Calculations on Sr4Te3 [R-3m, No. 166] with r2SCAN+rVV10 yield a layer strain upon isolation from the bulk of -0.8 %, a layer-to-layer distance in the crystal of 15.26 Å and a distance of closest approach between atoms of different layers of 4.43 Å.
With r2SCAN+rVV10, we obtain for GeP2S6 [R3, No. 146] a layer strain upon isolation from the bulk of 0.2 %, a layer-to-layer distance in the crystal of 6.38 Å and a distance of closest approach between atoms of different layers of 3.70 Å.
With r2SCAN+rVV10, we obtain for Ti2PSe2 [R-3m, No. 166] a layer strain upon isolation from the bulk of 0.0 %, a layer-to-layer distance in the crystal of 8.95 Å and a distance of closest approach between atoms of different layers of 3.63 Å.
Calculations on SnNb4Se8 [C2/m] with r2SCAN+rVV10 yield a layer strain upon isolation from the bulk of 0.0 %, a layer-to-layer distance in the crystal of 13.84 Å and a distance of closest approach between atoms of different layers of 3.57 Å.
Calculations on Sb2TeS2 [R3m, No. 160] with r2SCAN+rVV10 yield a layer strain upon isolation from the bulk of -0.3 %, a layer-to-layer distance in the crystal of 9.57 Å and a distance of closest approach between atoms of different layers of 3.74 Å.
With r2SCAN+rVV10, we obtain for BaIrSi [P4/nmm, No. 129] a layer strain upon isolation from the bulk of 0.0 %, a layer-to-layer distance in the crystal of 9.80 Å and a distance of closest approach between atoms of different layers of 4.98 Å.
Calculations on GdBiO2Br2 [P4mm, No. 99] with r2SCAN+rVV10 yield a layer strain upon isolation from the bulk of -0.6 %, a layer-to-layer distance in the crystal of 8.02 Å and a distance of closest approach between atoms of different layers of 3.72 Å.
Calculations on NbBS [R-3m, No. 166] with r2SCAN+rVV10 yield a layer strain upon isolation from the bulk of 0.0 %, a layer-to-layer distance in the crystal of 9.53 Å and a distance of closest approach between atoms of different layers of 3.60 Å.
Calculations on TiTaSe4 [C2/m, No. 12] with r2SCAN+rVV10 yield a layer strain upon isolation from the bulk of 0.0 %, a layer-to-layer distance in the crystal of 6.19 Å and a distance of closest approach between atoms of different layers of 3.63 Å.
With r2SCAN+rVV10, we obtain for SrRhSi [P4/nmm, No. 129] a layer strain upon isolation from the bulk of 0.0 %, a layer-to-layer distance in the crystal of 8.81 Å and a distance of closest approach between atoms of different layers of 4.45 Å.
Calculations on Ni5SbSe2 [I4/mmm, No. 139] with r2SCAN+rVV10 yield a layer strain upon isolation from the bulk of 0.0 %, a layer-to-layer distance in the crystal of 8.88 Å and a distance of closest approach between atoms of different layers of 3.61 Å.
With r2SCAN+rVV10, we obtain for IrTe2 [P-3m1] a layer strain upon isolation from the bulk of -3.1 %, a layer-to-layer distance in the crystal of 5.43 Å and a distance of closest approach between atoms of different layers of 3.53 Å.
Calculations on PuHBrCl [R3m, No. 160] with r2SCAN+rVV10 yield a layer strain upon isolation from the bulk of 0.0 %, a layer-to-layer distance in the crystal of 6.71 Å and a distance of closest approach between atoms of different layers of 3.76 Å.
Calculations on SrCaIrGa [R3m, No. 160] with r2SCAN+rVV10 yield a layer strain upon isolation from the bulk of 1.1 %, a layer-to-layer distance in the crystal of 7.67 Å and a distance of closest approach between atoms of different layers of 4.46 Å.
Calculations on In2ZrF6 [P-3m1, No. 164] with r2SCAN+rVV10 yield a layer strain upon isolation from the bulk of 0.6 %, a layer-to-layer distance in the crystal of 6.37 Å and a distance of closest approach between atoms of different layers of 3.43 Å.
Calculations on AgSn2Te4 [R-3m, No. 166] with r2SCAN+rVV10 yield a layer strain upon isolation from the bulk of -0.5 %, a layer-to-layer distance in the crystal of 13.47 Å and a distance of closest approach between atoms of different layers of 3.92 Å.
With r2SCAN+rVV10, we obtain for SbTeBr [P3m1, No. 156] a layer strain upon isolation from the bulk of 0.0 %, a layer-to-layer distance in the crystal of 6.57 Å and a distance of closest approach between atoms of different layers of 3.85 Å.
Calculations on Nb2CSeS [P3m1] with r2SCAN+rVV10 yield a layer strain upon isolation from the bulk of 0.0 %, a layer-to-layer distance in the crystal of 8.86 Å and a distance of closest approach between atoms of different layers of 3.64 Å.
With r2SCAN+rVV10, we obtain for ZnCl2 [P42/nmc, No. 137] a layer strain upon isolation from the bulk of -0.7 %, a layer-to-layer distance in the crystal of 5.28 Å and a distance of closest approach between atoms of different layers of 3.65 Å.
With r2SCAN+rVV10, we obtain for Y2Ru [I4/mmm, No. 139] a layer strain upon isolation from the bulk of -0.6 %, a layer-to-layer distance in the crystal of 6.49 Å and a distance of closest approach between atoms of different layers of 4.01 Å.
With r2SCAN+rVV10, we obtain for PaOTeI [R3m, No. 160] a layer strain upon isolation from the bulk of 0.0 %, a layer-to-layer distance in the crystal of 7.87 Å and a distance of closest approach between atoms of different layers of 4.02 Å.
Calculations on Pd5BiSe2 [I4/mmm, No. 139] with r2SCAN+rVV10 yield a layer strain upon isolation from the bulk of 0.0 %, a layer-to-layer distance in the crystal of 8.74 Å and a distance of closest approach between atoms of different layers of 3.62 Å.
Calculations on Zr(HPO3)2 [P-3m1, No. 164] with r2SCAN+rVV10 yield a layer strain upon isolation from the bulk of -0.3 %, a layer-to-layer distance in the crystal of 5.24 Å and a distance of closest approach between atoms of different layers of 2.93 Å.
With r2SCAN+rVV10, we obtain for Ti2PS2 [R-3m, No. 166] a layer strain upon isolation from the bulk of 0.0 %, a layer-to-layer distance in the crystal of 8.63 Å and a distance of closest approach between atoms of different layers of 3.52 Å.